DFT results

With r2SCAN, we obtain for the vacancy-vacancy pair (V$_{O}$–V$_{O}$) in o-hafnium dioxide in Pca2$_{1}$, #29 (most stable configuration of each charge state) (remark: the pair may not be bound; a doubtful electronic state; not checked against measurements) a trap level E$_{t}$ − E$_{v}$ (+2/+1) of 2.94 eV, a pressure derivative of the (+2/+1) level position above the valence-band maximum of -12 meV/GPa and a pressure coefficient of the (+2/+1) transition level relative to the conduction band, as depth below the CBM of 24 meV/GPa.